Calculated properties

| crystal | case | method | remark | ¹⁷O quadrupolar coupling constant C_Q [MHz] |
|---|---|---|---|---|
| amorphous-phase InGaZnO₄ | O atom (bonded to 1 In, 2 Ga and 1 Zn; 3.38 Å from the defect) at an O vacancy holding one H (charge -1; as H on metal; the missing O was bonded to 2 Ga and 1 Zn; nearest metals In at 2.0 Å, In at 2.1 Å, In at 2.4 Å, Ga at 2.8 Å and Ga at 3.5 Å) | LAK on r2SCAN geometries | such values missed their lab check; a learned potential made the glass; it may ionize in a larger cell; metals trap two of the electrons, and in HSE06 such forms are almost never as stable as charge +1 | -1.95 |